We ran DFT-r2SCAN on an In atom (bonded to 6 O; 2.55 Å from the defect) at an O vacancy holding two H (charge +2; as one H on metal and a hydroxyl; the missing O was bonded to 1 In, 1 Ga and 1 Zn; nearest metals Ga at 1.6 Å, Zn at 2.0 Å, Zn at 3.0 Å, In at 3.0 Å and In at 3.6 Å) in low-density a-InGaZnO<sub>4</sub> (ρ = 5.24 g/cm³) (remark: such values missed their lab check, which had only other elements; a learned potential made the glass) and found that its ¹¹⁵In NMR quadrupolar coupling parameter C_Q is -239 MHz and its η<sub>Q</sub> is 0.75.